DFT results

PBEsol run on tin cobalt oxide (SnCoO2) (space group R-3m, #166) finished: electronic density of states near the Fermi level (within about 0.4 eV) = 0.303 states/eV per atom
MACE-MPA-0 (machine-learned potential) run on magnesium monoxide (MgO) (space group P4_2/mnm, #136), (100) facet, 13.9 Å thick layer finished: surface energy = 0.96 J m⁻²; vs lab value: MgO (NaCl structure, Fm-3m): surface energy = 1.2 J/m² ((100) face, cleavage)
PBEsol run on TlBS3 (space group P21/c), Si substituting for Tl, 12.5% Si finished: theoretical width of the largest electronic gap close to E_F = 0.968 eV, theoretical gap between the highest occupied and lowest unoccupied levels = 0.110 eV
PBEsol run on ordered Mg0.5Zn0.5S0.75Se0.25 (space group P3m1, #156), As_Se, 1-in-4 replacement finished: cell length a = 3.924 angstrom, c lattice constant = 12.98 angstrom, average bond length at the dopant site (4 nearest neighbors) = 2.407 angstrom, volumetric strain based on volume per atom = -0.116 %
rSCAN run on CsCl-type cobalt monosilicide, Fe_Co, 1-in-16 replacement finished: electronic density of states near the Fermi level (within about 0.4 eV) = 0.251 states/eV per atom, spin polarization ratio near the Fermi energy = -11.37 %, highest spin moment of any atom = 1.282 μ_B
PBE+D3(BJ) run on CuNi2I6 (space group C2/m), sheet, 1 layer (remark: not the ground state) finished: ΔE_f = -0.31 eV/atom
r²SCAN run on copper (Cu) (space group Fm-3m, #225) finished: electronic density of states near the Fermi level (within about 0.4 eV) = 0.311 states/eV per atom
PBEsol run on KNaMg2As2 (space group P4mm), neutral Na-on-Mg antisite, 24-atom cell finished: average outward displacement of the defect's nearest neighbors = 0.115 angstrom, largest host-atom relaxation distance = 0.141 angstrom